| Crystal | Space group | Method | Remark | Result |
|---|---|---|---|---|
| ordered Hg₀.₈Mg₀.₂S | R3m, #160 | PBEsol | without LO-TO splitting | highest phonon wavenumber at q = 0 (without LO–TO splitting) 346 cm-1 |
| OsAsSb | Pmn2₁, #31 | TASK | doubtful | hole effective mass (harmonic mean over directions) 0.700 mₑ |